Simulation summary

the reaction Ru(PhEt)(chd)* + O* → Ru(cyclo[C(CHCH3)CHCHCHCHCH])(chd)* + OH* on Ru(0001) precovered with 5.0 O per nm², 1.59 nm² cell, PhEt: ethylbenzene, chd: 1,3-cyclohexadiene by rev-vdW-DF2 → TS C···H distance (bond cleavage) 1.70 angstrom, r(H···O) of the newly forming bond in the transition structure 1.03 angstrom, abs(ν_imag) at the TS, rigid slab 111 1/cm, net Bader charge of the adsorbate at the transition state -0.56 e, ZPE correction to the forward barrier -0.14 eV